Simulation summary

crystal; space group; case; method; mean density of states in a window of roughly ±0.2 eV centred on E_F [states/eV per atom]
La3Sb (311); Pm-3m; d_slab = 8.9 Å; HISS; 0.940
Mg3YSc3 (0001); P63/m; d_slab = 7.8 Å; DFT (LDA); 1.904